compound	symmetry	system	functional	remark	result
hexagonal In3CuAg3	P63/mmc, no. 194	-	optPBE-vdW	doubtful	DOS within ~0.4 eV of E_F 0.331 states/eV per atom
trigonal Rh3Ge2	P-3m1, no. 164	aluminum incorporated on the germanium sublattice (Al_Ge), 1/12 substitution	HSE06 hybrid DFT	doubtful	DOS within ~0.4 eV of E_F 0.263 states/eV per atom
tetragonal Pd4ScAs2	P42/mnm, no. 136	lead incorporated on the arsenic sublattice (Pb_As), 1/8 substitution	r²SCAN+SOC	-	DOS within ~0.4 eV of E_F 0.547 states/eV per atom
orthorhombic GaPt2La2Ge5	Amm2, no. 38	-	r2SCAN meta-GGA	-	DOS within ~0.4 eV of E_F 0.301 states/eV per atom; mixing energy relative to LaPtGa3 and LaPtGe3 in the I4mm structure -8.447 meV/atom
trigonal Al6Ga2Ru	P31m, no. 157	neutral ruthenium-on-aluminum antisite defect (Ru_Al) (13-fold site), supercell of 27 atoms	TPSS	-	DOS within ~0.4 eV of E_F 0.361 states/eV per atom
gamma-titanium aluminide	-	scandium incorporated on the aluminum sublattice (Sc_Al), 1/16 substitution	GGA-PBEsol	-	DOS within ~0.4 eV of E_F 0.948 states/eV per atom
monoclinic Y4AsPSe2	P2/m, no. 10	neutral vacant yttrium site (Vac_Y) (next to 1 As, 2 P and 3 Se), supercell of 32 atoms	r2SCAN meta-GGA	-	DOS within ~0.4 eV of E_F 0.271 states/eV per atom
monoclinic Nb3B4	C2/m, no. 12	-	HISS	-	DOS within ~0.4 eV of E_F 0.237 states/eV per atom